{"formula": "YCo2AlC", "sg": "Cmcm", "case": "(100) surface, 5.7 Å film", "xc": "HSE12s", "density of states within about 0.2 eV of the Fermi level [states/eV per atom]": 0.454}
{"formula": "Ag-Al compound Ag2Al7", "sg": "#162", "case": "(11-20) surface plane, 10.2 Å film", "xc": "MGGAC", "density of states within about 0.2 eV of the Fermi level [states/eV per atom]": 0.285}
{"formula": "zirconium titanium tungsten nitride ZrTi2WN2", "sg": "#38", "case": "(010) surface plane, 6.9 Å film", "xc": "r2SCAN meta-GGA", "density of states within about 0.2 eV of the Fermi level [states/eV per atom]": 0.750}
{"formula": "Ra-Sn compound Ra2Sn", "sg": "#225", "xc": "WC", "density of states within about 0.2 eV of the Fermi level [states/eV per atom]": 0.437, "mean Fermi velocity [10⁵ m/s]": 1.913}
{"formula": "nickel aluminum germanide NiAlGe", "sg": "#216", "case": "(110) surface plane, 5.9 Å film", "xc": "r2SCAN+rVV10", "density of states within about 0.2 eV of the Fermi level [states/eV per atom]": 0.391}
{"formula": "Co-Ni compound Co3Ni2", "sg": "#166", "case": "(0001) surface plane, 10.0 Å film", "xc": "GGA-PBEsol", "density of states within about 0.2 eV of the Fermi level [states/eV per atom]": 1.145, "spin polarisation near the Fermi level [%]": -72.78, "largest spin moment on one atom [μB]": 1.720}
{"formula": "purple plague (AuAl2)", "sg": "Fm-3m", "xc": "vdW-DF2", "density of states within about 0.2 eV of the Fermi level [states/eV per atom]": 0.307, "mean Fermi velocity [10⁵ m/s]": 10.86}
{"formula": "Al-Cu compound AlCu", "case": "film, in (010) orientation,, about 8 Å thick (on the ordered crystal's own axes), with Sn for the outermost Al", "xc": "HISS", "density of states within about 0.2 eV of the Fermi level [states/eV per atom]": 0.187}
{"formula": "Ca2Zn3", "sg": "P4/mbm", "case": "(100) surface, 10.6 Å film", "xc": "r2SCAN meta-GGA", "remark": "doubtful", "density of states within about 0.2 eV of the Fermi level [states/eV per atom]": 0.608}
{"formula": "Ti-Ru-Al compound Ti2Ru5Al3", "sg": "#10", "case": "(110) surface plane, 8.3 Å film", "xc": "HSE06 hybrid DFT", "density of states within about 0.2 eV of the Fermi level [states/eV per atom]": 0.268}
{"formula": "Ba-Zn-In compound BaZnIn3", "sg": "#107", "case": "(100) surface plane, 7.1 Å film", "xc": "r2SCAN meta-GGA", "remark": "doubtful", "density of states within about 0.2 eV of the Fermi level [states/eV per atom]": 0.645}
{"formula": "Ba3Zn2Ge4", "case": "(110) film, about 8 Å thick (on the ordered crystal's own axes)", "xc": "AM05", "density of states within about 0.2 eV of the Fermi level [states/eV per atom]": 0.550}
{"formula": "Ag-Al compound AgAl4", "sg": "#139", "case": "(101) surface plane, 5.7 Å film", "xc": "GGA-PBEsol", "remark": "doubtful", "density of states within about 0.2 eV of the Fermi level [states/eV per atom]": 0.313}
{"formula": "Pd-Au compound Pd3Au4", "sg": "#71", "case": "(010) surface plane, 3.9 Å film", "xc": "r2SCAN+SOC", "density of states within about 0.2 eV of the Fermi level [states/eV per atom]": 0.662}
{"formula": "HfTiSi", "case": "(101) film, about 10 Å thick (on the ordered crystal's own axes), with Ta for the outermost Ti", "xc": "HSE06 hybrid DFT", "density of states within about 0.2 eV of the Fermi level [states/eV per atom]": 0.642}
{"formula": "L12 ZrAl3", "sg": "Pm-3m", "case": "(111) surface, 4.7 Å film", "xc": "GGA-PBEsol", "remark": "doubtful", "density of states within about 0.2 eV of the Fermi level [states/eV per atom]": 0.812}
{"formula": "Sn2S2SeTe", "sg": "#6", "xc": "PBEsol+D3(BJ)", "density of states within about 0.2 eV of the Fermi level [states/eV per atom]": 0.130}
{"formula": "magnesium scandium boride MgSc2B6", "sg": "#191", "xc": "r2SCAN meta-GGA", "density of states within about 0.2 eV of the Fermi level [states/eV per atom]": 0.189}
{"formula": "NiAgAl3", "sg": "R3m", "xc": "HSE06 hybrid DFT", "density of states within about 0.2 eV of the Fermi level [states/eV per atom]": 0.340}
{"formula": "zirconium ruthenium silicide Zr3Ru2Si4", "sg": "#12", "xc": "r2SCAN meta-GGA", "density of states within about 0.2 eV of the Fermi level [states/eV per atom]": 0.446}
{"formula": "palladium tin silicide Pd6Sn2Si", "case": "film, in (10-10) orientation,, about 12 Å thick (on the ordered crystal's own axes)", "xc": "HISS+SOC", "density of states within about 0.2 eV of the Fermi level [states/eV per atom]": 0.233}
{"formula": "Ba-Sr-Mg-Pd compound BaSrMgPd", "sg": "#160", "case": "(11-20) surface plane, 11.4 Å film", "xc": "AM05", "density of states within about 0.2 eV of the Fermi level [states/eV per atom]": 0.562}
{"formula": "strontium silver aluminum selenide SrAg2AlSe4", "sg": "#23", "case": "(001) surface plane, 3.9 Å film", "xc": "GGA-PBEsol", "density of states within about 0.2 eV of the Fermi level [states/eV per atom]": 0.703}
{"formula": "IrRhAl2", "sg": "Fm-3m", "case": "(110) surface, 6.3 Å film", "xc": "r2SCAN+SOC", "remark": "doubtful", "density of states within about 0.2 eV of the Fermi level [states/eV per atom]": 0.447}